Simulation summary

Within PBEsol, trigonal Mn2ScInO6 in P-3m1, No. 164 (-1.2% biaxial strain parallel to (0001)) is found to have an out-of-plane strain normal to (0001) of 1.165 %.

Within PBEsol, beta-diplatinum silicide (-3% biaxial strain parallel to (0001)) is found to have an out-of-plane strain normal to (0001) of 4.870 %.

Within PBE+D3(BJ), trigonal Sn3HfS2Se6 in P3m1, No. 156 (+0.8% biaxial strain parallel to (0001)) is found to have an out-of-plane strain normal to (0001) of -0.681 %.

PtAu in R-3m (+1.6% biaxial strain in the (0001) plane) was studied in PBEsol, where its out-of-plane strain normal to (0001) equals -1.804 %.